Simulation summary

monoclinic Hf$_{0.5}$Zr$_{0.5}$O$_{2}$, space group P21/c, doped with yttrium (6.25% of cation sites) and containing 1.56% compensating oxygen vacancies, σ = 0, single SQS configuration, Hf$_{15}$Zr$_{15}$Y$_{2}$O$_{63}$ by r2SCAN+rVV10 -> smallest pseudocubic lattice constant 5.151 Å, intermediate edge length of the pseudocubic cell 5.204 Å, largest pseudocubic lattice parameter 5.315 Å
non-crystalline In$_{2}$O$_{3}$, O atom (neighbours In at 2.01 Å (which has 5 O), In at 2.06 Å (5 O), In at 2.12 Å (6 O); 2.94 Å from the defect) at an O vacancy (charge +2; the missing O was bonded to 4 In; nearest metals In at 2.5 Å, In at 2.6 Å, In at 2.6 Å, In at 2.8 Å and In at 3.3 Å) by HSE06 on r2SCAN geometries (remark: such values missed their lab check; a learned potential made the glass; the sign means little, as η is near 1) -> C_Q(¹⁷O) 4.98 MHz, EFG asymmetry parameter η 1
monoclinic HfO2 [P21/c], N on O's site, charge 0, spin 1/2, on the O site with 3 Hf at a mean 2.08 Å, about C1 symmetry, nucleus: Hf with 6 O at 2.03 to 2.25 Å and 1 N at 2.18 Å, 2.18 Å from the atom with the most spin by HSE (remark: this charge is never the stable one; the isotropic part lacks core polarization) -> isotropic hyperfine coupling constant of ¹⁷⁷Hf -18.7 MHz, b(¹⁷⁷Hf) in A∥ = a + 2b -0.66 MHz
gaseous PdO(OH), name: hydroxooxopalladium by ωB97M-V without VV10//ωB97X-D3(BJ) (remark: not checked against measurements) -> rotationally averaged electronic polarisability in the static limit 7.01 Å³
4H-SiC(0001) with a full monolayer of hydrogen atop the surface silicon atoms, O atom (in OH; bonded to H, and to Si of the surface; accepting an H bond from O) of reacted O2 (split into 2 × OH (with H from the slab, on Si)), at a coverage of 1.02/nm² by r2SCAN ΔSCF on r2SCAN+rVV10 geometries (remark: other products may be lower) -> O 1s binding energy (referenced to the vacuum level of the adsorbate-free surface, calibrated to one measured line) 537.65 eV
diamond cubic Si [Fd-3m], interstitial C next to interstitial O, in its lowest form at each charge by HSE -> Fermi level above E$_{V}$ at which the stable charge state changes between +1 and 0, for a hydrostatic volume change of -1.5% 0.354 eV, Fermi level above E$_{V}$ at which the stable charge state changes between +1 and 0, for a hydrostatic volume change of +1.5% 0.377 eV, (+1/0) transition level above the valence band maximum under -2% biaxial (001) in-plane strain, for the lowest-energy orientation 0.201 eV, (+1/0) transition level above the valence band maximum under +2% biaxial (001) in-plane strain, for the lowest-energy orientation 0.187 eV, ε(+1/0) − E$_{VBM}$ for the lowest-energy orientation under [110] uniaxial stress at -1% strain 0.280 eV, ε(+1/0) − E$_{VBM}$ for the lowest-energy orientation under [110] uniaxial stress at +1% strain 0.323 eV
gaseous MoF3, name: molybdenum trifluoride by binary-encounter-Bethe (BEB) theory on Hartree-Fock orbitals with an ωB97M-V threshold (remark: not checked against measurements; Hartree-Fock's electronic state may differ from DFT's) -> electron-impact TICS at 10 eV 0.00258 Å², electron-impact TICS at 12 eV 0.106 Å², electron-impact TICS at 15 eV 0.372 Å², electron-impact TICS at 20 eV 1.13 Å², electron-impact TICS at 30 eV 3.19 Å², electron-impact TICS at 50 eV 5.31 Å²
gas-phase reaction e + AsH$_{2}$(CF$_{3}$) → AsH(CF$_{3}$) + H⁺ + 2e by PBE0-D3(BJ)//ωB97X-D3(BJ) (remark: not checked against measurements) -> thermodynamic energy threshold E$_{thr}$ at 0 K 16.68 eV
electron-induced cleavage of a free CF$_{3}$CH$_{2}$CH$_{3}$ molecule into neutral CF$_{3}$, the C$_{2}$H$_{5}$⁺ fragment ion and 2 outgoing electrons, parent molecule: 1,1,1-trifluoropropane by CCSD(T)//ωB97X-D3(BJ) -> thermodynamic energy threshold E$_{thr}$ at 0 K 12.44 eV
t-phase Hf$_{0.5}$Zr$_{0.5}$O$_{2}$ (P42/nmc) with 6.25% Sr (cation-site basis) and 3.12% compensating O vacancies (O-site basis), polar-phase (111) in-plane lattice, ε$_{∥}$ = -2%, this phase in its lowest-energy epitaxial orientation, single quasirandom Hf$_{15}$Zr$_{15}$Sr$_{2}$O$_{62}$ supercell by HSE06 on r2SCAN+rVV10 geometries (remark: not checked against measurements; the tetragonal cell is distorted, and is tetragonal only on average) -> calculated energy gap (counting any defect levels) 5.49 eV
BH$_{3}$/Rh(111) adsorption system by detailed balance with unit sticking on optB88-vdW//rev-vdW-DF2 (remark: the same calculation in rev-vdW-DF2 missed its lab check on binding energies) -> log10 k$_{des}$(200 °C) in s⁻¹ -9.5, log10 k$_{des}$(300 °C) in s⁻¹ -4.9, log10 k$_{des}$(400 °C) in s⁻¹ -1.8
AlH3 adsorbed on Al-terminated Al3Ta(110) by r2SCAN+rVV10//rev-vdW-DF2 (remark: the same calculation in rev-vdW-DF2 missed its lab check) -> adsorption energy E$_{ads}$ (negative = bound) -2.44 eV, formation energy with respect to solid Al and gas-phase H$_{2}$ -0.89 eV